First-principles data

[r2SCAN+rVV10] BiSbSeTe2, two-dimensional (2D) nanosheet, two layers, parallel, Te over Sb (remark: doubtful): electron affinity = 4.40 eV